{"compound": "lead indium telluride PbIn4Te3", "space_group": "I4/mcm", "method": "r2SCAN+rVV10", "incompressibility [GPa]": 33}
{"compound": "NbTeSeI2", "space_group": "P-1", "system": "interstitial H", "method": "r2SCAN+rVV10, against HSE06's band edges", "donor level below the CBM [eV]": 1.10, "acceptor charge transition level referenced to the VBM [eV]": 0.71, "depth of the defect's deepest level from the nearer band edge [eV]": 0.71}
{"compound": "intermetallic LiZr7Zn8", "space_group": "P4/mmm", "method": "r²SCAN", "volume [Å³ per atom]": 18.0}
{"compound": "KZnSiO2(BO3)", "space_group": "P212121", "method": "r²SCAN", "E_f [eV per atom]": -2.44}
{"compound": "zirconium zinc antimonide Zr5ZnSb2", "space_group": "I4/mcm", "method": "r2SCAN+rVV10", "rigidity modulus [GPa]": 61, "Young's modulus [GPa]": 157}
{"compound": "half-Heusler ScRhTe", "method": "r2SCANh", "volume [Å³ per atom]": 20.4}
{"compound": "Gd2CrSiO8", "space_group": "I-4m2", "method": "r²SCAN", "volume [Å³ per atom]": 13.1}
{"compound": "intermetallic Ti2Mn2Pd3Bi", "space_group": "P4/nmm", "method": "r²SCAN", "maximum on-site magnetic moment [Bohr magnetons]": 4.15, "magnetization [T]": 0.15, "magnitude of the spin polarisation P at the Fermi energy [%]": 12, "min(E_non-FM) − E_FM [meV per magnetic atom]": -120}
{"compound": "Bi12NiGa11O48", "space_group": "Cmmm", "method": "HSE", "remark": "with spin-orbit coupling", "energy above the convex hull of competing phases [meV atom⁻¹]": 146}
{"compound": "Rb4NaVWO4F8", "space_group": "Pmm2", "system": "start: r²SCAN", "method": "G₀W₀@r2SCAN", "smallest direct quasiparticle gap from G0W0 on top of r2SCAN [eV]": 6.69, "r2SCAN-based G0W0 direct–fundamental gap difference [eV]": 0.06}
{"compound": "barium lanthanum cadmium selenide BaLa2CdSe5", "space_group": "I4/mcm", "method": "r2SCAN+rVV10", "volume [Å³ per atom]": 28.3}
{"compound": "intermetallic Sc3NiPt2", "space_group": "P-3m1", "method": "r²SCAN", "E_f [eV per atom]": -1.04}
{"compound": "hafnium oxide Hf3O", "space_group": "Cmmm", "method": "r²SCAN", "E_f [eV per atom]": -1.44}
{"compound": "intermetallic NbRh4Zn2Ga", "space_group": "P4/mmm", "method": "r²SCAN", "volume [Å³ per atom]": 13.9}
{"compound": "hafnium tin oxide Hf3Sn2O8", "space_group": "Pc", "method": "HSE", "theoretical E_g^dir [eV]": 3.29, "bandgap calculated with spin–orbit coupling (SOC) [eV]": 3.13}
{"compound": "LaTa3N6", "space_group": "P21/m", "system": "(10-3) surface", "method": "r²SCAN", "ionization potential (IP) [eV]": 5.01}
{"compound": "ruthenium molybdenum telluride RuMo2Te4", "space_group": "P-1", "method": "r2SCAN+rVV10", "net magnetic moment μ [μ_B/atom]": 0.00}
{"compound": "lithium zirconium oxide Li4Zr4O3", "space_group": "R-3m", "method": "r²SCAN", "incompressibility [GPa]": 107}
{"compound": "rubidium silver hafnium telluride Rb2Ag2HfTe4", "space_group": "P42/mcm", "method": "r²SCAN", "rigidity modulus [GPa]": 9, "Young's modulus [GPa]": 24}
{"compound": "CsNb5W4Si18N36", "space_group": "P-6", "method": "GGA-PBEsol", "volumetric mass density [g/cm^3]": 4.52, "energy above the convex hull of competing phases [meV atom⁻¹]": 22, "Fermi-level density of states [per eV per atom]": 0.16}
{"compound": "Sc2Al2C3", "space_group": "R-3m", "system": "no spin", "method": "r²SCAN", "E_f [eV per atom]": -0.60}
{"compound": "HgCdTeSe", "space_group": "I212121", "method": "HSE", "theoretical E_g^dir [eV]": 0.64, "bandgap calculated with spin–orbit coupling (SOC) [eV]": 0.43}
{"compound": "intermetallic SrCa6Ir", "space_group": "C2/c", "method": "r²SCAN", "γ (most stable face and termination) [J m⁻²]": 0.41, "work function Φ for the most stable facet and termination [eV]": 2.59}
{"compound": "intermetallic Pt2Ga3Al", "space_group": "Pn-3m", "system": "(111) surface, slab: large", "method": "r²SCAN", "carbon adsorption energy calculated with the r²SCAN functional [eV]": 4.22, "ΔE_ads(CH3) at the r²SCAN level [eV]": 0.34, "ΔE(C*) − ΔE(CH3*) computed with r2SCAN [eV]": 3.88}
{"compound": "intermetallic CaEu2Ag2", "space_group": "R-3", "method": "r²SCAN", "maximum on-site magnetic moment [Bohr magnetons]": 6.96, "magnetization [T]": 1.15, "magnitude of the spin polarisation P at the Fermi energy [%]": 43, "min(E_non-FM) − E_FM [meV per magnetic atom]": 4}
{"compound": "gallium aluminum oxide GaAl3O6", "space_group": "Pc", "method": "r²SCAN", "volume [Å³ per atom]": 8.6}
{"compound": "TlY8Mn7O24", "space_group": "P-1", "method": "r2SCAN+U", "net magnetic moment μ [μ_B/atom]": 0.70}
{"compound": "calcium dysprosium cobalt silicide CaDyCo2Si2", "space_group": "P4/nmm", "method": "r²SCAN", "volume [Å³ per atom]": 17.8}
{"compound": "BaSc4Zr2GeC4", "space_group": "P21/m", "method": "r²SCAN", "volume [Å³ per atom]": 20.6}
{"compound": "Cs2KYH4F2", "space_group": "I4/mmm", "system": "(101) surface", "method": "r²SCAN", "surface formation energy [J m⁻²]": 0.30}
{"compound": "niobium palladium selenide Nb2PdSe6", "space_group": "Cc", "method": "r2SCAN+rVV10", "volumetric mass density [g/cm^3]": 6.17, "energy above the convex hull of competing phases [meV atom⁻¹]": 16, "E_coh [eV per atom]": 4.60, "Fermi-level density of states [per eV per atom]": 0.17}
{"compound": "GaSCl", "space_group": "P-3m1", "method": "optB86b-vdW", "sliding energy barrier [meV/Å^2]": 0.79, "sliding energy barrier (higher value if there are two interlayer gaps) [meV/Å^2]": 1.49}